With HSE06 hybrid DFT, we obtain for Nb3Co3Pt2 (Pmm2) (on the lattice of Mo3Co3Pt2) a net magnetic moment of 0.7 μB/atom.

With r2SCAN meta-GGA, we obtain for Ba4IrO6 (R-3c) a net magnetic moment of 0.1 μB/atom.

Calculations on huanzalaite (magnesium tungsten oxide) (-1.5% [010] uniaxial strain, lateral dimensions fixed) with HSE06 hybrid DFT yield a mean distance to the nearest neighbour of 1.868 Å, a shortest distance from W to its first shell of neighbours of 1.786 Å and a longest distance from W to its first shell of neighbours of 2.114 Å.

With MACE-MPA-0 (machine-learned potential), we obtain for TiVCo4 (F-43m) a shear modulus (Hill average) of 61.09 GPa, a Young's modulus (Hill average) of 163.4 GPa, an elastic constant C11 of 229.0 GPa, an elastic constant C12 of 136.8 GPa, an elastic constant C44 of 73.77 GPa and a Poisson's ratio (Hill average) of 0.338.

Calculations on Pb1 Rh2 Sn3 (No. 42) with HSE06 hybrid DFT yield an elastic Debye temperature of 263.9 K.

With HISS+SOC, we obtain for lithium hexafluorohafnate (No. 162) (9 GPa) a calculated band gap of 11.1 eV.

Calculations on La1 Pd1 Zn1 (No. 62) (under uniaxial strain of -1% in the [001] direction) with r2SCAN meta-GGA yield a density of states within about 0.4 eV of the Fermi level of 0.640 states/eV per atom, an energy relative to the unstrained cell of 0.407 meV/atom and a uniaxial stress, positive in tension of -0.309 GPa.

With DFT (PBEsol), we obtain for ordered InAl₀.₅Ga₂.₅P₃Bi (No. 6) a volume of 24 Å³/atom.

With r2SCAN meta-GGA, we obtain for Cu1 F4 Ge1 (No. 15) (9 GPa) a volume of 12 Å³/atom.

Calculations on Au2 Hf1 (No. 139) with WC yield a volume of 18 Å³/atom.

Calculations on C2H5F6N2As (P21/c) with PET-MAD-S 1.6+D3(BJ) (machine-learned potential) yield a formation energy of -1.2 eV/atom.

Calculations on Lu3NbO7 (Pnma) (on the lattice of La3NbO7) with DFT (PBEsol) (remark: without LO-TO splitting) yield a highest zone-center phonon frequency of 843 cm-1.

Calculations on Be4 Cd1 S1 Te6 Zn2 (No. 8) with r2SCAN meta-GGA yield a density of 5.221 g/cm³, a mean distance to the nearest neighbour of 2.414 Å, a lattice constant a of 13.49 Å, a lattice constant b of 4.098 Å, a lattice constant c of 12.46 Å and a β of the conventional cell of 96.26 °.

With HSE06 hybrid DFT, we obtain for TeO3 (R-3c) (+6.75% shear strain between [1-100] and [11-20]) a calculated smallest direct gap of 2.936 eV, an energy relative to the unstrained cell of 21.63 meV/atom and a shear stress of 8.887 GPa.

Calculations on Al4 Co3 Ru1 (No. 229) with r2SCAN meta-GGA yield a density of states within about 0.2 eV of the Fermi level of 0.227 states/eV per atom.

Calculations on Mo1 Ni3 (No. 59) with OFR2 (remark: doubtful: it includes the strain energy of another functional's geometry) yield a formation energy of -0.1 eV/atom.